compound	space group	case	theory	result
cubic InP (indium(III) phosphide)	F-43m	germanium on the phosphorus sublattice at the P-core 90° Shockley partial dislocation, Burgers vector 1/6⟨112⟩, line along ⟨110⟩, glide plane (111), core structure: glide set, with the double-period reconstruction, one defect per 16.7 Å of line	r²SCAN	dNN(Ge), bulk, q = -1 2.56 Å; Löwdin charge of Ge in the bulk, charge state -1 -0.38 e
GaAs	F-43m	Ge on Ga's site at the Ga core of the 90° Shockley partial, Burgers vector 1/6⟨112⟩, line along ⟨110⟩, glide plane (111), core structure: glide set, with the double-period reconstruction, one defect per 16.0 Å of line	r²SCAN	Ge nearest-neighbour distance at the dislocation core (q = +1) 2.45 Å; net atomic charge of Ge at the dislocation core from Löwdin population analysis, charge state +1 0.15 e; lowest-energy site to core center distance (q = +1) 3.0 Å; excess Voronoi volume of its most stable site in the clean dislocation core, for charge state +1 2.7 %